{"compound": "near-interface H_i at the GaN(1-100)/SiO2 interface", "system": "1.3 Å from interface 2 on the GaN side, binds 1 N when charged +1 and 3 Ga when charged -1", "method": "HSE", "remark": "one site in one model; the H stays a proton, with its electrons on the stack's own atoms; this method missed its lab check", "A_iso(69Ga) of the atom with the highest spin population, q = 0 [MHz]": 4473.1}